AuPd2Pt [P4/mmm]
functional: EAM (force field)
shear modulus (Hill average): 47.99 GPa
Young's modulus (Hill average): 134.0 GPa
elastic constant C11: 259.9 GPa
elastic constant C12: 204.7 GPa
elastic constant C13: 191.3 GPa
elastic constant C33: 241.3 GPa

NbZr2B6 [P6/mmm]
functional: PBEsol+DMFT
theoretical band gap: 0.0 eV

ordered Mg0.2Cd0.2Hg0.6Te [R3m]
functional: HISS
theoretical smallest direct gap: 0.858 eV

K2HfTeO6 [Fm-3m], -1.2% uniaxial strain along [001]
functional: r2SCAN-L
volume: 13 Å³ per atom

InSc2YN [P4/mmm], uniaxially strained by +1.5% along [110]
functional: PBEsol
remark: without LO-TO splitting
top optical phonon: 486 cm⁻¹

CuIr2Nb [I4/mmm]
functional: r2SCAN
density: 15.53 g/cm³
mean distance to the nearest neighbour: 2.700 Å
lattice constant a: 3.983 Å
lattice constant c: 7.293 Å
mean distance from the Nb site to its 12 nearest neighbours: 2.739 Å

Mn2CaAs2 [P-3m1]
functional: LDA
remark: not the ground state
energy of formation: -0.5 eV per atom

Ag3AuY2 [P4mm]
functional: AM05
remark: doubtful: it includes the strain energy of another functional's geometry
energy of formation: -0.5 eV per atom